Calculated properties

CoNiPt2 [P-6m2] | EAM (force field) | C44: 54.10 GPa | Poisson's ratio (Voigt–Reuss–Hill average): 0.387 | longitudinal sound speed in the polycrystalline material: 4.276 km/s | v_t (polycrystal): 1.836 km/s | Debye temperature (elastic): 265.5 K
trigonal CaMnO6W [P312, #149] | MACE-MPA-0 (machine-learned potential) | C44: 41.12 GPa | Poisson's ratio (Voigt–Reuss–Hill average): 0.287 | longitudinal sound speed in the polycrystalline material: 5.606 km/s | v_t (polycrystal): 3.062 km/s | Debye temperature (elastic): 432.8 K
tetragonal HfNbO4 [I-4m2, #119] | SevenNet-0 (machine-learned potential) | C44: 15.46 GPa | Poisson's ratio (Voigt–Reuss–Hill average): 0.418 | longitudinal sound speed in the polycrystalline material: 5.322 km/s | v_t (polycrystal): 1.997 km/s | Debye temperature (elastic): 281.3 K
tetragonal NbSi4Zr5 [P4/m, #83] | PET-OMAD-S (machine-learned potential) | C44: 90.48 GPa | Poisson's ratio (Voigt–Reuss–Hill average): 0.252 | longitudinal sound speed in the polycrystalline material: 6.112 km/s | v_t (polycrystal): 3.517 km/s | Debye temperature (elastic): 445.6 K
rhombohedral Co4Ga2NiRu [R-3m, #166] | PET-OMat-S (machine-learned potential) | C44: 41.13 GPa | Poisson's ratio (Voigt–Reuss–Hill average): 0.398 | longitudinal sound speed in the polycrystalline material: 5.099 km/s | v_t (polycrystal): 2.103 km/s | Debye temperature (elastic): 309.4 K
tetragonal GeMnSc [P4/nmm, #129] | SevenNet-l3i5 (machine-learned potential) | C44: 30.74 GPa | Poisson's ratio (Voigt–Reuss–Hill average): 0.344 | longitudinal sound speed in the polycrystalline material: 4.905 km/s | v_t (polycrystal): 2.390 km/s | Debye temperature (elastic): 311.3 K
rhombohedral Al4CoCu2 [R-3m, #166] | EAM (force field) (remark: doubtful: it relaxed to a cell whose proportions differ from the given one's by over 8%) | C44: 32.86 GPa | Poisson's ratio (Voigt–Reuss–Hill average): 0.336 | longitudinal sound speed in the polycrystalline material: 5.473 km/s | v_t (polycrystal): 2.723 km/s | Debye temperature (elastic): 372.9 K
trigonal Co4MoTa [P-3m1, #164] | PBEsol | C44: 92.05 GPa | Poisson's ratio (Voigt–Reuss–Hill average): 0.306 | longitudinal sound speed in the polycrystalline material: 6.060 km/s | v_t (polycrystal): 3.204 km/s | Debye temperature (elastic): 467.1 K
tetragonal ordered Hf0.2Zr0.8N [I4/mmm, #139] | PET-MAD-S 1.6 (machine-learned potential) | C44: 97.92 GPa | Poisson's ratio (Voigt–Reuss–Hill average): 0.241 | longitudinal sound speed in the polycrystalline material: 6.769 km/s | v_t (polycrystal): 3.952 km/s | Debye temperature (elastic): 569.1 K
cubic MoNb2Ni [Fm-3m, #225] | r²SCAN (remark: doubtful: the cells may be in different spin or electronic states, so their differences needn't come from the stated change) | C44: 74.95 GPa
hexagonal AlC2SiTi4 [P-6m2, #187] | PET-OMat-S (machine-learned potential) | C44: 116.4 GPa | Poisson's ratio (Voigt–Reuss–Hill average): 0.195 | longitudinal sound speed in the polycrystalline material: 8.464 km/s | v_t (polycrystal): 5.209 km/s | Debye temperature (elastic): 719.0 K
tetragonal CoMo2Rh [P4/mmm, #123] | MACE-MPA-0 (machine-learned potential) | C44: 160.5 GPa | Poisson's ratio (Voigt–Reuss–Hill average): 0.298 | longitudinal sound speed in the polycrystalline material: 6.484 km/s | v_t (polycrystal): 3.479 km/s | Debye temperature (elastic): 479.9 K
Pb7Se3Te4 [R3m] | MACE-MPA-0 (machine-learned potential) | C44: 30.75 GPa | Poisson's ratio (Voigt–Reuss–Hill average): 0.277 | longitudinal sound speed in the polycrystalline material: 2.954 km/s | v_t (polycrystal): 1.640 km/s | Debye temperature (elastic): 169.3 K
cubic CuInSn [F-43m, #216] | PBEsol | C44: 22.73 GPa | Poisson's ratio (Voigt–Reuss–Hill average): 0.345 | longitudinal sound speed in the polycrystalline material: 3.703 km/s | v_t (polycrystal): 1.803 km/s | Debye temperature (elastic): 218.6 K
trigonal Pb3Pt2 [P-3m1, #164] | PET-OMat-S (machine-learned potential) | C44: 17.85 GPa | Poisson's ratio (Voigt–Reuss–Hill average): 0.401 | longitudinal sound speed in the polycrystalline material: 2.461 km/s | v_t (polycrystal): 1.002 km/s | Debye temperature (elastic): 115.1 K
trigonal CsHg2Sb2Tl [P-3m1, #164] | MACE-MPA-0 (machine-learned potential) | C44: 10.12 GPa | Poisson's ratio (Voigt–Reuss–Hill average): 0.275 | longitudinal sound speed in the polycrystalline material: 2.183 km/s | v_t (polycrystal): 1.215 km/s | Debye temperature (elastic): 120.5 K